| Crystal | Symmetry | System | Theory | Remark | Result | experimental value |
|---|---|---|---|---|---|---|
| Sn3SSe2 | No. 164 | - | PBE | doubtful | C44 45.26 GPa; Poisson's ratio νH in the Hill approximation 0.242; speed of sound (longitudinal, polycrystalline) 4.063 km/s; isotropic aggregate VS 2.371 km/s; Debye temperature (elastic) 260.5 K | - |
| Al4Sb3As | No. 38 | -0.8% (001) biaxial strain | PBE | - | energy difference ΔE with respect to the unstrained lattice 1.004 meV atom⁻¹; average in-plane stress (tensile positive) -0.690 GPa | - |
| cubic GaN | - | (001) biaxial strain, ε∥ = +2.4%, ε⊥ = 0 | PBEsol | - | static dielectric constant ε0 11.4 | unstrained GaN (zincblende, F-43m): static permittivity = 9.4 (300 K) |
| Ti2LaNaO6 | No. 225 | under an applied pressure of 12 GPa | HSE06 | - | calculated smallest direct gap 3.364 eV | - |
| WMo2O9 | No. 164 | under an applied pressure of 5 GPa | PBEsol | - | cell parameter a 5.326 angstrom; lattice parameter c 6.522 angstrom; density ρ 5.386 g cm⁻³; average distance from each atom to its closest neighbor 1.881 angstrom; shortest W–neighbor distance in the first coordination shell 1.887 angstrom; longest W bond length in the first coordination shell 1.887 angstrom | - |
| hcp La | No. 194 | (0001) biaxial strain, ε∥ = +1.6%, ε⊥ = 0 | PET-OMat-S (machine-learned potential) | - | energy difference ΔE with respect to the unstrained lattice 2.701 meV atom⁻¹; average in-plane stress (tensile positive) 0.700 GPa | - |
| NbNaS2 | No. 194 | +1.5% (10-10) biaxial strain | PBE | doubtful | electron effective mass m* 0.57 mₑ | - |
| Sb | Pm-3m | at 4 GPa | PBE | - | Fermi velocity averaged over the Fermi surface 16.37 10⁵ m/s | - |
| ZrHfSe4 | No. 12 | -2% [100] uniaxial strain | PBE+D3(BJ) | - | longest Se bond length in the first coordination shell 2.684 angstrom; mean strain normal to the load axis 0.423 % | - |
| GaScYN3 | No. 44 | - | PBEsol | - | calculated smallest direct gap 1.549 eV | - |
| GaCu2ScO4 | No. 164 | under an applied pressure of 3 GPa | PBEsol | - | lowest zone-centre optic mode frequency (negative when imaginary) 40.37 1/cm; average high-frequency dielectric constant 6.107; long-wavelength index of refraction (isotropic average) 2.471 | - |
| SnSe2 | - | 2D slab, +1.2% in-plane uniaxial strain perpendicular to the shortest lattice vector | PBE | - | lowest zone-centre optic mode frequency (negative when imaginary) 103.2 1/cm | - |
| NbTiC2 | No. 123 | +4.5% (001) biaxial strain | SevenNet-l3i5 (machine-learned potential) | - | cell volume per atom 11.8 Å3/atom | - |
| Si2CGe | No. 156 | +2% (0001) biaxial strain | LDA | - | density of states within about 0.2 eV of the Fermi energy 0.136 states/eV per atom | - |
| Ti2BiNaO6 | No. 121 | - | r²SCAN | doubtful | orientationally averaged effective hole mass (harmonic average) 2.040 mₑ | - |
| PtTiSi | No. 216 | +1% [001] uniaxial strain | r²SCAN | - | calculated bandgap energy 1.06 eV | - |
| ZnHgSTe | Pmm2 | - | r²SCAN | - | formation enthalpy -0.42 eV per atom | - |
| Mn4CaO9 | No. 85 | - | PBE+U | - | formation enthalpy -1.75 eV per atom | - |
| ReMgSrBaO6 | No. 216 | -0.75% [001] uniaxial strain | PBE | - | cell volume per atom 13.1 Å3/atom | - |
| Ba2TaRuO6 | P4/mmm | - | MACE-MPA-0 (machine-learned potential) | - | C44 79.12 GPa; Poisson's ratio νH in the Hill approximation 0.301; speed of sound (longitudinal, polycrystalline) 5.700 km/s; isotropic aggregate VS 3.039 km/s; Debye temperature (elastic) 419.2 K | - |
| β-RuP4 | - | - | PBE | - | calculated smallest direct gap 1.336 eV | band gap = 0.64 eV (h, triclinic, powder, 400 to 550 K, thermal gap, twice the resistivity activation energy, resistivity vs temperature) |
| Pb2CaBaO6 | No. 123 | - | PBEsol | without LO-TO splitting | highest-frequency Γ mode without LO–TO splitting 686 1/cm | - |
| NbAg3S4 | No. 215 | - | r²SCAN | - | lowest zone-centre optic mode frequency (negative when imaginary) 42.54 1/cm | - |
| Cr2YGe | No. 40 | - | PBE | - | cell volume per atom 16.8 Å3/atom | - |